PBE predicts that Hf substituting for V in VCoSi in I-4m2 (under -1% of biaxial strain in the (001) plane (on the ordered crystal's own axes), 1 in 8) (remark: doubtful: it includes the strain energy of another functional's geometry) has a ΔE_sub of 0.66 eV.
PET-OMat-S (machine-learned potential) gives the In_{Ti} defect in B2 TiZn in Pm-3m (1 out of 16) a ΔE_sub of 0.81 eV.
PBEsol gives the Zr_{Hf} defect in HfTi3CN in Amm2 (1 out of 4) a ΔE_sub of 0.15 eV.
vdW-DF-cx predicts that the As_{Se} defect in ordered HgTe0.75Se0.25 in P-43m (1 out of 4) (remark: doubtful: it includes the strain energy of another functional's geometry) has a ΔE_sub of 1.05 eV.
PET-MAD-S 1.6 (machine-learned potential) predicts that the K_{La} defect in LaPd2Sb2 in P4/nmm (1 out of 6) has a ΔE_sub of 2.00 eV.
PBE gives the Nb_{Hf} defect in HfZrGeTiO8 in I-4 (1 out of 4) (remark: doubtful: it includes the strain energy of another functional's geometry) a ΔE_sub of 4.06 eV.
MS2 gives Ga substituting for Cd in MgCdZn2O4 in Amm2 (1 in 4) (remark: doubtful: it includes the strain energy of another functional's geometry) a ΔE_sub of -1.91 eV.
PET-OMat-S (machine-learned potential) predicts that the C_{N} defect (next to 3 Cr and 3 W) in W2MoCrN4 in Cm (1 out of 12) has a ΔE_sub of 0.33 eV.